Simulation summary

r²SCAN predicts that lithium platinum antimonide (Li$_2$PtSb) [No. 216] has an electron-phonon mass enhancement parameter λ of 0.545 and an electron mean free path at 300 K of 7.435 nm.

GGA-PBEsol predicts that intermetallic CuAl$_7$ [No. 47] (on the lattice of AgAl7) has an electron-phonon mass enhancement parameter λ of 0.562 and an electron mean free path at 300 K of 11.79 nm.

r²SCAN predicts that intermetallic Ti$_2$RuRh [No. 225] has an electron-phonon mass enhancement parameter λ of 0.679 and an electron mean free path at 300 K of 3.255 nm.

r²SCAN predicts that V$_2$CSi [No. 31] (on the lattice of Mo2CSi) has an electron-phonon mass enhancement parameter λ of 0.364 and an electron mean free path at 300 K of 3.584 nm.

r²SCAN predicts that Y2Cu3Ga [Cm] has an electron-phonon mass enhancement parameter λ of 0.532 and an electron mean free path at 300 K of 3.966 nm.

GGA-PBEsol gives nickel germanide (NiGe) [No. 198] (remark: doubtful) an electron-phonon mass enhancement parameter λ of 0.182 and an electron mean free path at 300 K of 7.595 nm.

GGA-PBEsol predicts that palladium nickel silicide (PdNi$_3$Si$_4$) [No. 38] (+2% biaxial strain in the (100) plane, other dimensions held) has an electron-phonon mass enhancement parameter λ of 0.284 and an electron mean free path at 300 K of 10.84 nm.

r²SCAN gives rutile IrO$_2$ (+2% uniaxial strain along [100]) an electron-phonon mass enhancement parameter λ of 0.168 and an electron mean free path at 300 K of 15.13 nm.

r²SCAN predicts that scandium zirconium ruthenium silicide (Sc$_2$ZrRu$_3$Si$_3$) [No. 38] has an electron-phonon mass enhancement parameter λ of 0.445 and an electron mean free path at 300 K of 4.181 nm.

GGA-PBEsol predicts that intermetallic CoGa$_2$ [No. 123] (-2% biaxial strain in the (110) plane) has an electron-phonon mass enhancement parameter λ of 0.357 and an electron mean free path at 300 K of 11.91 nm.

r²SCAN gives YZrAg4 [Cmmm] an electron-phonon mass enhancement parameter λ of 0.173 and an electron mean free path at 300 K of 12.03 nm.

r²SCAN predicts that intermetallic NiAl$_5$ [No. 12] has an electron-phonon mass enhancement parameter λ of 0.350 and an electron mean free path at 300 K of 13.12 nm.

r²SCAN predicts that iridium rhodium zinc silicide (IrRhZnSi) [No. 216] has an electron-phonon mass enhancement parameter λ of 0.449 and an electron mean free path at 300 K of 15.39 nm.

r²SCAN gives intermetallic MgZnSn [No. 216] an electron-phonon mass enhancement parameter λ of 0.253 and an electron mean free path at 300 K of 17.57 nm.

r²SCAN gives ordered PdGe$_{0.5}$Si$_{0.5}$ [No. 26] (on the lattice of Ni2GeSi) an electron-phonon mass enhancement parameter λ of 0.245 and an electron mean free path at 300 K of 16.50 nm.

r²SCAN predicts that CuGeTe [No. 31] (on the lattice of PdGeTe) has an electron-phonon mass enhancement parameter λ of 0.642 and an electron mean free path at 300 K of 4.843 nm.

r²SCAN gives W3Nb [Ama2] an electron-phonon mass enhancement parameter λ of 0.652 and an electron mean free path at 300 K of 3.900 nm.

r²SCAN gives Ta2NbCN2 [Ama2] an electron-phonon mass enhancement parameter λ of 0.357 and an electron mean free path at 300 K of 8.241 nm.

r²SCAN gives Sc2HfN3 [Immm] an electron-phonon mass enhancement parameter λ of 0.319 and an electron mean free path at 300 K of 14.25 nm.

r²SCAN gives WZrTi2N4 [Pmm2] an electron-phonon mass enhancement parameter λ of 0.619 and an electron mean free path at 300 K of 3.272 nm.

GGA-PBEsol gives MoNiSi [Imma] an electron-phonon mass enhancement parameter λ of 0.454 and an electron mean free path at 300 K of 3.760 nm.

r²SCAN predicts that calcium indium oxide (Ca$_3$InO) [No. 221] (remark: doubtful: two programs disagree under PBEsol) has an electron-phonon mass enhancement parameter λ of 1.270.

r²SCAN predicts that Nb$_6$C$_3$N$_2$ [No. 12] has an electron-phonon mass enhancement parameter λ of 0.727 and an electron mean free path at 300 K of 3.561 nm.

r²SCAN predicts that intermetallic RhAgCu$_2$ [No. 25] has an electron-phonon mass enhancement parameter λ of 0.314 and an electron mean free path at 300 K of 7.955 nm.